Computed values

| formula | space group | system | theory | remark | result |
|---|---|---|---|---|---|
| tetragonal AgAlMg2Te4 | I-42m, tetragonal | (100) in-plane biaxial strain of -1.5% | BEEF-vdW | - | conduction-band effective mass 0.15 m₀ |
| monoclinic Br3H | P2_1/m, monoclinic | - | r2SCAN+D3(BJ) | - | enthalpy of formation -0.30 eV atom⁻¹ |
| tetragonal AgCo4 | I4/m, tetragonal | - | PBEsol | - | enthalpy of formation 0.27 eV atom⁻¹ |
| Rh3ReAs4 | Pm | - | PBEsol | - | frequency of the lowest Γ-point optical mode (negative values denote imaginary frequencies) 94.10 cm⁻¹ |
| hexagonal Co2Nb | P6_3/mmc, hexagonal | (0001) in-plane biaxial strain of -1.6% | PBEsol | - | density of electronic states g(E) within roughly 0.4 eV on either side of the Fermi level 1.482 states/eV per atom; DOS spin polarization near E_F -0.82 %; largest on-site spin moment 0.045 μB; ΔE vs. the undeformed cell 8.765 meV atom⁻¹; average in-plane stress (tensile positive) -7.547 GPa |
| rhombohedral As4Ga3In5P4 | R3m, rhombohedral | - | PET-MAD-S 1.6 (machine-learned potential) | - | V/N 25.0 Å^3/atom |
| orthorhombic Al2Co2IrMn2Pt | Imma, orthorhombic | - | PBEsol+DMFT | - | largest lasting magnetic moment of any d shell in the paramagnetic regime 3.583 μB; max. instantaneous d moment 3.739 μB |
| orthorhombic Ca3PSb | Pmmn, orthorhombic | keeping the Sr3PSb lattice | HSE06 | - | threshold energy for strong absorption (10 per micrometer) 2.140 eV; optical reflectivity at a wavelength of 589 nm 33.24 %; real refractive index (589 nm) 3.674; extinction coefficient k at 589 nm 0.407; real refractive index (193 nm) 1.073; extinction coefficient k at 193 nm 1.694 |
| C14H24N2NiO15P4 | C2/c | -2% biaxial strain in the (001) plane | r2SCAN+rVV10 | - | largest on-site spin moment 1.685 μB |
| rhombohedral FeRh4 | R-3m, rhombohedral | P = 12 GPa | PBEsol | doubtful | net spin moment 0.48 μB per atom |
| cubic TeZr7 | Fm-3m, cubic | - | MACE-MPA-0 (machine-learned potential) | - | frequency of the lowest Γ-point optical mode (negative values denote imaginary frequencies) 46.76 cm⁻¹ |
| C4O2Se4 | P21/c | - | rVV10 | doubtful | conduction-band effective mass 2.58 m₀ |
| hexagonal Cr2Cu3Ge | P6_3/mmc, hexagonal | - | PBEsol | not the ground state | net spin moment 1.17 μB per atom |
| tetragonal CGeLaSiW2 | P4mm, tetragonal | - | HISS | - | calculated VBM–CBM gap 0.00 eV |
| monoclinic Au3In3Ni4 | P2/m, monoclinic | - | HSE06 | - | density of electronic states g(E) within roughly 0.2 eV on either side of the Fermi level 0.333 states/eV per atom |
| TlGaSeTe | P-6m2 | - | B3LYP | - | calculated minimum direct energy gap 0.369 eV |